DFT results

## 4H-SiC, As_Si-O_i, 4H polytype, charge +1, on the Si site with 4 C at 1.88 to 1.89 Å and the C site with 4 Si at 1.88 to 1.90 Å, atom: O with 1 C at 1.38 Å and 2 Si at 1.60 to 2.05 Å, part of the defect
r²SCAN ΔSCF results
remark: such values missed their lab check
O 1s binding energy minus that of oxygen substituting for carbon in charge state +2: -1.66 eV
O 1s initial-state CLS vs. O_C (q = +2): -2.55 eV
final-state contribution to the O 1s core-level shift relative to O on the C site in charge state +2: 0.89 eV

## sinoite (Si2N2O), migration of the tin interstitial, path: the lowest for long-range travel along one line, charge +2
DFT (r2SCAN) results
remark: not checked against measurements
migration energy Em at ΔV/V0 = -1.5% (hydrostatic): 0.976 eV
migration energy Em at ΔV/V0 = +1.5% (hydrostatic): 0.920 eV
activation energy for migration under -2% biaxial strain in the (001) plane: 1.024 eV
activation energy for migration under +2% biaxial strain in the (001) plane: 0.887 eV
hopping barrier at ε = -1% under uniaxial stress σ ∥ [100]: 0.928 eV
hopping barrier at ε = +1% under uniaxial stress σ ∥ [100]: 0.972 eV

## Mo(CO)6 adsorbed on a free monolayer of MoS2, coverage 0.72 per nm², intact
r²SCAN+rVV10 results
net charge of the adsorbed species by Bader partitioning: -0.02 e
vacuum energy level shift on adsorption: -0.03 eV

## gas-phase reaction e + (COF)2 → OCFCO + F⁺ + 2e, parent molecule: oxalyl fluoride
B2GP-PLYP-D3(BJ)//ωB97X-D3(BJ) results
remark: this method's mean absolute error is over its lab check's limit
thermodynamic threshold (T = 0 K): 22.22 eV

## clean Si(001)-(2×1), reaction SnH4(g) → SnH3* + H* (dissociative adsorption) at neighbouring atoms of two dimers in one row (bare Si and bare Si), cell cross-section 2.36 nm² parallel to the surface
rev-vdW-DF2//r²SCAN+rVV10 results
remark: not checked against measurements; a state with two lone dangling bonds may have a lower, spin-polarized form
reaction energy from separated reactants to product: -2.05 eV

## cubic CoSi2 (Fm-3m), fluorite lattice, pulled along [110], free to deform laterally and in shear
DFT (r2SCAN) results
ε_trans (⊥ load, ⊥ [001]) at ε_axial = +1%: 0.0 %
ε_trans (⊥ load, ⊥ [001]) at ε_axial = +2.5%: -0.1 %
ε_trans (⊥ load, ⊥ [001]) at ε_axial = +5%: -0.1 %
ε_trans (⊥ load, ⊥ [001]) at ε_axial = +7.5%: -0.2 %
ε_trans (⊥ load, ⊥ [001]) at ε_axial = +10%: -0.2 %
ε_trans (⊥ load, ⊥ [001]) at ε_axial = +12.5%: -0.3 %

## atomic C on the Si-terminated PtSi(011) surface, axes b < a < c, 1.3 C atoms/nm², most stable site
BEEF-vdW on rescaled rev-vdW-DF2 geometries results
remark: the same calculation in rev-vdW-DF2 missed its lab check on pure metals
adsorption energy E_ads of C referenced to CH4(g) − 2 H2(g) (negative when exothermic): 3.36 eV

## inward diffusion of S at the Ir(111) surface, 1.7 S atoms/nm², from its most stable site on the surface to that up to 2.15 Å deep
RPBE + harmonic transition-state theory on rescaled rev-vdW-DF2 geometries and vibrations results
remark: not checked against measurements
log10 of the rate coefficient in 1/s at 200 °C: -31.1
log10 of the rate coefficient in 1/s at 300 °C: -23.4
log10 of the rate coefficient in 1/s at 400 °C: -18.1

## pristine Mo(110), C atom (bonded to 2 H and 2 C; one of 2 alike) of intact adsorbed tricarbonyl(1,3-cyclohexadiene)ruthenium, surface coverage 0.89 nm⁻²
r²SCAN on r²SCAN+rVV10 geometries results
remark: a charge-transfer final state, so the main line may lie higher
Q_Bader of C (final state, incl. core-hole charge): -1.06 e
adsorbate Bader electron gain in the core-hole state (overstates charge transfer): 0.72

## cubic Mo3Al (Pm-3n), v_Al
RPBE results
remark: the same calculation in r2SCAN missed its lab check on diffusion in compounds
effective formation energy at 300 °C and exact stoichiometry: 2.91 eV

## slab model of the monoclinic Hf0.5Zr0.5O2 (100) surface (P21/c, free-standing, 8 cation layers), bare, with alternating planes of hafnium and zirconium
one-shot HSE06 on r²SCAN+rVV10 orbitals and geometries results
remark: not checked against measurements; the k-mesh can miss a band edge
electron affinity from the bulk CBM, averaged over both surfaces: 3.10 eV

## amorphous In-Ga-Zn oxide (In:Ga:Zn = 3:2:1), O atom (bonded to 2 In and 1 Ga; 3.01 Å from the defect) at interstitial H (charge +1; as a hydroxyl; nearest metals Ga at 2.4 Å, Ga at 2.7 Å, In at 2.8 Å, Ga at 3.1 Å and Ga at 3.4 Å)
LAK on r²SCAN geometries results
remark: such values missed their lab check; a learned potential made the glass
NQCC C_Q for ¹⁷O: 4.86 MHz